DFT results

Compound  Space group  Case  Functional  Remark  Result
Re$_6$GaIr  P4/nmm, no. 129  m/n superlattice, m = 2, n = 2  DFT-r2SCAN  -  formation energy from the elements 0.07 eV atom⁻¹
PbSb$_2$Te$_4$  -  2D sheet, 2L, parallel orientation, Te eclipsing Te  GLLB-SC  -  calculated direct band gap 1.225 eV
ordered PtS$_{0.5}$Te$_{0.5}$  -  2D sheet, parallel bilayer, S-on-Te stacking  RPBE  -  density of states within about 0.2 eV of the Fermi energy 0.535 states/eV per atom
AlGaPAs  R3m  2 + 2 superlattice  DFT-PBEsol  -  mass density 3.912 g/cc; mean nearest-neighbor separation 2.386 Å; lattice parameter along the a axis 3.936 Å; c-axis length 38.46 Å; average distance from Al to its 4 nearest neighbors 2.410 Å; average distance from Ga to its 4 nearest neighbors 2.407 Å
ordered Ba$_{0.5}$Sr$_{0.5}$Cl$_2$  P4/mmm, no. 123  m/n superlattice, m = 1, n = 1  DFT (LDA)  -  shear modulus (VRH average) 14.67 GPa; Hill-averaged Young's modulus 39.52 GPa; ν$_{VRH}$ 0.347; v$_L$ (polycrystal) 4.185 km/s; v$_t$ (polycrystal) 2.026 km/s; Debye temperature from elastic wave velocities 222.2 K
Cr2S2Se  -  sheet, two layers, turned 180°, S over Cr  DFT-r2SCAN  -  density of states within about 0.2 eV of the Fermi energy 0.474 states/eV per atom; spin polarization ratio near the Fermi energy 92.97 %; largest on-site spin moment 2.877 μB
NbWRe$_2$P$_4$  Pmm2, no. 25  m/n superlattice, m = 2, n = 2  revPBE  -  density of states within about 0.4 eV of the Fermi energy 0.492 states/eV per atom
Mg$_2$Co$_2$N  P4/mmm, no. 123  -  DFT-PBE  not the ground state  density of states within about 0.4 eV of the Fermi energy 0.705 states/eV per atom; spin polarization ratio near the Fermi energy -30.83 %; largest on-site spin moment 1.508 μB